KRb3SeTe in R3m / MACE-MPA-0 (machine-learned potential) / heat of formation: -1.0 eV atom⁻¹
InLiPdZr in F-43m, No. 216 / r2SCAN / volume: 17 Å³/atom